DFT results

formula	functional	remark	result
elementary step Ru(cyclo[CCHCHCHCH])(C₂H₅)(CO)₂(ads) → Ru(C₂H₅)(CO)₂(ads) + cyclo[CCHCHCHCH](ads) on the Ru(10-15) surface	r2SCAN+rVV10//rev-vdW-DF2	the same calculation in rev-vdW-DF2 missed its lab check	activation barrier from the adsorbed reactant 0.82 eV
CH₃C(CH₂)CH₃(ads) → CH₃C(CH₂)CH₂(ads) + H(ads) on the Mo(111) surface	r2SCAN+rVV10//rev-vdW-DF2	the same calculation in rev-vdW-DF2 missed its lab check	activation barrier from the adsorbed reactant 0.21 eV; energy of the transition state relative to the gas-phase reactant -1.41 eV
NH₂N(ads) → NHN(ads) + H(ads) on the Rh(211) surface	rev-vdW-DF2	this method missed its lab check	activation barrier from the adsorbed reactant 0.58 eV